{"compound": "LaMg2(110) on CdZnTe2(112) [zincblende (110)]", "method": "r2SCAN+rVV10 with HSE06 band edges", "remark": "this method failed a lab check: a barrier's change between two metals on one substrate", "electron barrier [eV]": 0.366, "hole barrier [eV]": 1.16}
{"compound": "Ta(110) on Ta3N5(001)", "method": "r2SCAN+rVV10 with HSE06 band edges", "remark": "this method failed a lab check: a barrier's change between two metals on one substrate", "electron barrier [eV]": 0.00337, "hole barrier [eV]": 2.23}
{"compound": "1L PtSe2/Ru(10-11)", "method": "r2SCAN+rVV10 with HSE06 band edges", "remark": "the sheet didn't stay whole; this method failed a lab check: a barrier's change between two contacts, against spectra", "electron barrier [eV]": 1.20, "hole barrier [eV]": 0.539}
{"compound": "P4/mmm TiAlN2(001) [rock salt (100)] on R3m InSe(0001)", "method": "r2SCAN+rVV10 with HSE06 band edges", "remark": "this method failed a lab check: a barrier's change between two metals on one substrate", "electron barrier [eV]": 0.153, "hole barrier [eV]": 0.971}
{"compound": "1L GaTe/Ni(100)", "method": "r2SCAN+rVV10 with HSE06 band edges", "remark": "this method failed a lab check: a barrier's change between two contacts, against spectra", "electron barrier [eV]": 0.771, "hole barrier [eV]": 1.35}
{"compound": "Im-3m Fe(110) on F-43m BP(110), fit 2", "method": "r2SCAN+rVV10 with HSE06 band edges", "remark": "this method failed a lab check: a barrier's change between two metals on one substrate", "electron barrier [eV]": 1.10, "hole barrier [eV]": 0.854}
{"compound": "ZrAl3(101) on ScNiSb(110)", "method": "r2SCAN+rVV10 with HSE06 band edges", "remark": "this method failed a lab check: a barrier's change between two metals on one substrate", "electron barrier [eV]": 0.226, "hole barrier [eV]": 0.134}
{"compound": "MoSi2(001) on Mg3P2(100), fit 2", "method": "r2SCAN+rVV10 with HSE06 band edges", "remark": "this method failed a lab check: a barrier's change between two metals on one substrate", "electron barrier [eV]": 0.816, "hole barrier [eV]": 1.41}